DFT results

Compound, Symmetry, System, Theory, Remark, Result
amorphous InGaZnO4 (cooled at 270 K/ps), -, "In atom (bonded to 5 O; to 6 O without the defect; 2.19 Å from the defect) at an O vacancy (charge +2; the missing O was bonded to 3 In and 1 Ga; nearest metals In at 2.2 Å, In at 2.3 Å, Ga at 2.3 Å, In at 2.7 Å and In at 3.4 Å)", r2SCAN, "not checked against measurements; a learned potential made the glass; the structure isn't a minimum in HSE06; without the cell's charged background, about 0.2 eV higher per unit of positive charge; with the core hole its sign may differ", initial-state contribution to the In 1s binding energy shift from the average over In atoms in the defect-free film 0.81 eV; initial-state indium 1s core-electron binding energy minus that of the same atom without the defect 0.46 eV
CH3CHCH(ads) → CH2CHCH(ads) + H(ads) on Si-terminated PtSi(011) (axes b < a < c), -, -, rev-vdW-DF2, -, "C-H bond length in the transition state (breaking bond) 1.71 Å; modulus of the imaginary harmonic frequency of the transition structure on a rigid slab 586 cm^-1; q_Bader(ads) at the TS -1.07 e; ZPE correction to E_a,fwd -0.14 eV"
the reaction CHC* → CH* + C* on Ru(10-11), -, -, harmonic transition-state theory on rev-vdW-DF2, this method missed its lab check on barriers, "log10 of the forward rate constant in s⁻¹ at 200 °C 7.7; log10 of the forward rate constant in s⁻¹ at 300 °C 8.6; log10 of the forward rate constant in s⁻¹ at 400 °C 9.2; log10(k_rev/s⁻¹) at 300 °C, per site at unit coverages -0.8"
RhB, P63/mmc, -, RPBE + Boltzmann transport, the same calculation in r2SCAN missed its lab check, "a-axis electron mean free path at 295 K, ρλ/ρ_ph 23.8 nm; λ_c at 295 K, electron mean free path from (ρλ)_c/ρ_ph,c 21.2 nm; λ_e along a (current-weighted, T = 295 K) 25.1 nm; current-weighted electron MFP along c at 295 K 22.0 nm"
"(111) surface of copper, initially bare, with 6.1 chlorine atoms added per square nanometer", -, "recoil ejection of Cl from the surface, outermost Cl atom with 3 Cl-Cu bonds to the surface, 3.812 eV recoil along the outward surface normal, 0.66 nm² cell, 0 K, single trajectory", r2SCAN molecular dynamics, -, upward displacement of the Cl atom at 13.27 fs 0.58 Å; upward displacement of the Cl atom at 24.9 fs 1.03 Å; upward displacement of the Cl atom at 41.75 fs 1.55 Å; upward displacement of the Cl atom at 63.04 fs 2.08 Å; upward displacement of the Cl atom at 84.55 fs 2.52 Å
HF2⁻ attack on a Hf(OH)3-OHf(OH)3 cluster representing HfO2 with Hf–O bond rupture in aqueous medium, -, "no further explicit waters, etchant at 1 mol/L, a path on which the metal first binds the new group", ωB97M-V/SMD//B3LYP-D4, "this method missed its lab check; includes the metal's uptake of water; the metal may hold too few waters; with so few waters the separated reactants lie too high, so the etchant seems too reactive; forms with a further bridge, which can be much lower, were left out", "G(reactant complex) − G(separated reactants) at 25 °C 4.2 kJ mol⁻¹; ΔG(INT1) at 25 °C relative to separated reactants (scissile bond intact, incoming non-water ligand coordinated to the metal) -56.7 kJ mol⁻¹; Gibbs free energy of TS2 (Hf–F bond formation) relative to the separated reactants at 25 °C -33.5 kJ mol⁻¹; free energy of intermediate 2, with the bond unbroken and a new non-aqua ligand on the metal centre, relative to the isolated reactants at 25 °C -111.5 kJ mol⁻¹; ΔG(TS3, H transfer) vs. separated reactants at 25 °C -43.6 kJ mol⁻¹; ΔG(isolated reactants → Hf–O cleavage TS4) at 25 °C -64.0 kJ mol⁻¹"
polar orthorhombic HfO2 (space group Pca2_1) with 3.12% of the cations replaced by Sc and 1.56% of the anions replaced by H, -, "cell and ions relaxed to zero stress, single Hf31ScO63H SQS cell", HSE06, not checked against measurements, ε_∞ (mean) 4.42
the gas-phase dissociation Ga(CH2tBu)Cl2 → Ga(CH2tBu)Cl + Cl, -, -, r2SCAN-D4//ωB97X-D3(BJ), not checked against measurements, bond dissociation energy (BDE) at 0 K 4.31 eV